Calculated properties

PBEsol run on cubic Ta [Im3̄m], P randomly substituted for Ta, 12.0 for every 100 atomic sites of the perfect crystal (remark: the lattice partly rebuilt itself on relaxing) finished: smallest nearest-neighbour separation between phosphorus atoms = 2.87 Å, minimum interatomic distance r_min for P-Ta pairs = 2.37 Å, smallest nearest-neighbour separation between tantalum atoms = 2.50 Å
PBEsol run on orthorhombic NiSi [Pnma], P randomly substituted for Si, defect-to-lattice-site ratio 12.0:100, corresponding to 24% of the silicon positions finished: smallest nearest-neighbour separation between phosphorus atoms = 2.68 Å, minimum interatomic distance r_min for P-Si pairs = 2.59 Å, minimum interatomic distance r_min for P-Ni pairs = 2.19 Å, smallest nearest-neighbour separation between silicon atoms = 2.59 Å, minimum interatomic distance r_min for Si-Ni pairs = 2.24 Å, smallest nearest-neighbour separation between nickel atoms = 2.56 Å